Crystal & Symmetry & experiment & Method & Result \\
\hline
NiTa$_3$S$_6$ & P6$_3$22, no. 182 & resistivity 240 μΩ cm (298 K, layered crystal) & PBEsol & ρ$_a$(300 K) 82 micro-ohm cm; resistivity ρ$_c$ at T = 300 K 620 micro-ohm cm \\
CaLaSn$_2$ & Amm2, no. 38 & - & r2SCAN & ρ$_a$(300 K) 45 micro-ohm cm; ρ (I ∥ b) at 300 K 220 micro-ohm cm; resistivity ρ$_c$ at T = 300 K 140 micro-ohm cm \\
ZrTa$_2$Al$_4$ & I4/mmm, no. 139 & - & PBEsol+SOC & ρ$_a$(300 K) 55 micro-ohm cm; resistivity ρ$_c$ at T = 300 K 40 micro-ohm cm \\
Ba$_2$PdPtIn$_4$ & Amm2, no. 38 & - & r2SCAN & ρ$_a$(300 K) 27 micro-ohm cm; ρ (I ∥ b) at 300 K 30 micro-ohm cm; resistivity ρ$_c$ at T = 300 K 36 micro-ohm cm \\